LaRu2SbN (Cmcm) by r2SCAN meta-GGA -> average volume per atom 18.0 Å^3/atom
AgAlMg (#62) by r2SCAN meta-GGA -> real part of the dielectric function at 633 nm -3.6, ε$_2$ at 633 nm 23
Gd3Cu4Sn4 (Immm) by r2SCAN meta-GGA -> electron occupation of the 5s subshell per tin atom 1.4, centre of gravity of the occupied Sn 5s states with respect to the Fermi energy -7.79 eV, electron occupation of the 5p subshell per tin atom 3.2, centre of gravity of the occupied Sn 5p states with respect to the Fermi energy -2.64 eV
AgAu$_4$Si$_3$Sr$_2$ (#115) by r2SCAN meta-GGA -> average volume per atom 20.7 Å^3/atom